Calculated properties

[r²SCAN] GeBiSbSe4, atomically thin sheet: heat of formation = -0.3 eV per atom
[GGA-PBE] SnBiSbS4, atomically thin sheet: heat of formation = -0.3 eV per atom
[GGA-PBEsol] GeSi5C6 (space group P3m1): heat of formation = -0.2 eV per atom
[r2SCAN+rVV10] ordered WS0.5Se1.5, atomically thin sheet: heat of formation = -0.6 eV per atom